Simulation summary

Q: What does PET-OMat-S (machine-learned potential) give for monoclinic Ga4Zn5Ca2Sr in C2?
A: The Hill shear modulus is 27.99 GPa, the Young's modulus E in the Hill approximation is 70.08 GPa, the maximum phonon frequency at Γ (simulation cell) is 202.5 cm-1, the mixing energy relative to SrCa2Zn9 and SrCa2Ga9 in the R-3m structure is -26.13 meV/atom, the Poisson's ratio (Voigt–Reuss–Hill average) is 0.252 and the longitudinal sound velocity v_l (polycrystalline) is 3.994 km s⁻¹.